DFT results

compound & space group & system & theory & remark & result \\
\hline
CrCuSe$_{4}$ & #10 & cell parameters taken from CrAuSe$_{4}$ & DFT-r2SCAN & - & highest zone-centre vibration of the computed cell 259.0 cm⁻¹; largest spin moment on one atom 3.017 μB \\
ZnZr$_{2}$Ti & #123 & - & DFT-PBEsol & doubtful: it relaxed to a cell whose proportions differ from the given one's by over 8% & resistivity at 300 K 49.9 μΩ cm \\
NbSnS$_{2}$Se$_{2}$ & #187 & pressurized to 2 GPa & r2SCAN+D3(BJ) & - & lowest optical phonon at the zone centre (negative if imaginary) 29.58 cm⁻¹ \\
ordered Sn$_{0.25}$Si$_{0.75}$ & #10 & - & DFT-PBEsol & - & shear modulus (Hill average) 43.05 GPa; Young's modulus (Hill average) 108.0 GPa; Poisson's ratio (Hill average) 0.255; Vickers hardness (empirical estimate) 6.501 GPa; longitudinal speed of sound in a polycrystal 6.009 km/s; transverse speed of sound in a polycrystal 3.448 km/s \\
AuInTe$_{2}$ & #1 & - & DFT-r2SCAN & - & lowest optical phonon at the zone centre (negative if imaginary) 21.57 cm⁻¹ \\
Pb$_{7}$SSe$_{5}$Te & #160 & - & DFT-HSE06 & - & calculated band gap 0.71 eV \\
Sc2SSeTe & P21/m & - & rVV10 & - & volume 26.1 Å³/atom \\
ordered Ta$_{0.5}$Nb$_{0.5}$W$_{3}$ & #123 & - & DFT-PBEsol & - & volume 16.0 Å³/atom \\